Al7GaN8 [Cm, No. 8], rhenium incorporated on the aluminum sublattice, ordered-alloy cell, site 4b, N coordination number 4, mean interatomic distance to these N atoms 1.89 Å by r²SCAN with HSE06 band edges (remark: spin-orbit coupling matters here, and is left out; less sure for a partly filled d or f shell; the host's gap may be too narrow) → (-/2-) double acceptor level above the valence band 4.89 eV, (-/2-) double acceptor level below the conduction band 0.33 eV
O4SiZr [I4_1/amd, No. 141], sodium incorporated on the zirconium sublattice, optimal growth conditions for doping, Na at -2.66 eV and Zr at -9.25 eV on a chemical-potential scale where the pure elements are 0 by r²SCAN with HSE06 band edges (remark: not checked against measurements) → formation energy E_f of the defect with charge +1 for a Fermi level at the top of the valence band 6.79 eV, formation energy E_f of the defect with charge 0 for a Fermi level at the top of the valence band 8.24 eV, formation energy E_f of the defect with charge -1 for a Fermi level at the top of the valence band 8.61 eV
single Zr adatom at a triangular-microfacet step edge (B step) on the (111) face of Pt by transition-state theory on PBEsol (remark: the same calculation in r2SCAN+rVV10 missed its lab check on barriers; the adatom is metastable, as it's lower once it enters or rearranges the surface) → downhill hop rate across the step edge, per path, 25 °C 310 s⁻¹, downhill hop rate across the step edge, per path, 100 °C 29000 s⁻¹, downhill hop rate across the step edge, per path, 250 °C 5.2e+06 s⁻¹, downhill hop rate across the step edge, per path, 400 °C 9.2e+07 s⁻¹
aqueous cleavage of the Si-H bond of Si(OSiH3)(SiH3)2-H (a cluster model of silicon's native oxide) by acid hydrolysis with H3O⁺, 3 more waters included explicitly, 1 mol dm⁻³ etchant, proceeds directly with no adduct by PBE0-D3(BJ)/SMD//B3LYP-D4 (remark: this method missed its lab check; the change with temperature is unreliable; a structure keeps a stray imaginary mode; probably too high, as the hydronium must stay beside the bond) → common logarithm of the transition-state theory (TST) rate per bond per second in 1 molar etchant at 80 °C -6.6, common logarithm of the transition-state theory (TST) rate per bond per second in 1 molar etchant at 160 °C -4.9
rock-salt MgO, scandium incorporated on the magnesium sublattice paired with scandium incorporated on the magnesium sublattice, charge 0, spin 1, about D2h symmetry, nucleus: O with 6 Mg at 2.08 to 2.11 Å, 4.7 Å from the atom with the most spin, mean of 2 alike by HSE06 → isotropic ¹⁷O hyperfine constant A_iso -1.01 MHz, ¹⁷O dipolar hyperfine coupling T (A∥ = a_iso + 2T) -0.13 MHz, eQV_zz/h at the ¹⁷O nucleus 0.57 MHz, asymmetry of the EFG tensor 0.10, local spin population from Voronoi analysis 0.001 electrons
gaseous ZrPh(OMe)3⁺, doublet, rearranged, cation of: trimethoxo(phenyl)zirconium by ωB97X-D3(BJ) → zero-point vibrational energy (ZPVE) 5.865 eV
amorphous oxide of In and Ga in the atomic ratio 2:1, O atom (bonded to 3 In and 1 Ga; 3.25 Å from the defect) at an O vacancy (charge +2; the missing O was bonded to 3 In; nearest metals In at 1.8 Å, In at 2.1 Å, In at 2.5 Å, In at 3.3 Å and Ga at 3.3 Å) by r2SCAN (remark: not checked against measurements; a learned potential made the glass; includes a lasting rearrangement of the glass; without the cell's charged background, about 0.2 eV higher per unit of positive charge; with the core hole its sign may differ) → O 1s binding energy shift in the initial-state approximation, relative to the O mean in the pristine film 0.20 eV, defect-induced initial-state shift in the O 1s binding energy of the same atom -0.32 eV
zinc-blende BN, interstitial potassium by HSE06 → shortest K–B bond length, q = +1 1.60 Å
amorphous Ga-Zn oxide (Ga:Zn = 1:5), O atom (neighbours Zn at 1.87 Å (which has 4 O), Ga at 1.87 Å (3 O), Zn at 1.91 Å (4 O); 2.42 Å from the defect) at an O vacancy (charge 0; the missing O was bonded to 1 Ga and 3 Zn; nearest metals Ga at 1.5 Å, Zn at 1.6 Å, Zn at 2.7 Å, Zn at 2.8 Å and Zn at 3.1 Å) by r²SCAN ΔSCF (remark: not checked against measurements; a learned potential made the glass) → ΔEB(O 1s) with respect to the pristine-film O average -0.29 eV
Hf atom inserted into amorphous Ta40W35Si25, geometry-optimized from the largest cavities, site average by r2SCAN (remark: a learned potential made the glass) → net atomic charge of Hf from Bader analysis, saddle point of the easiest hop 1.04 e, VB(Hf) at the TS of the lowest-Ea hop 14.5 Å3, magnetic moment of Hf at the easiest hop's saddle 0 μB, Hf nearest-neighbor distance in the transition state of the easiest hop 2.55 Å
H interstitial in an amorphous In-Zn mixed oxide (In:Zn = 1:2 by moles of metal), 156-atom cell, configuration 7, Fermi energy at the conduction band edge, ½H2 reference by DD-PBE0 (remark: a learned potential made the glass; the activation energy is too high, to judge by measurements; corrected for the glass's own relaxation) → E_f + Em (lowest formation energy, long-range migration barrier), q = +1 0.05 eV
amorphous oxide of In and Zn in the atomic ratio 2:1, Zn atom (bonded to 4 O; 2.17 Å from the defect) at interstitial H (charge -1; as a hydroxyl; nearest metals Zn at 2.2 Å, In at 2.3 Å, In at 2.4 Å, In at 2.6 Å and Zn at 2.7 Å) by r2SCAN (remark: such values missed their lab check; a learned potential made the glass; it may ionize in a larger cell; metals trap two of the electrons, and in HSE06 such forms are almost never as stable as charge +1; includes a lasting rearrangement of the glass) → ⁶⁷Zn quadrupole coupling constant (C_Q) 26.2 MHz, asymmetry ηQ of the quadrupole coupling tensor 0.12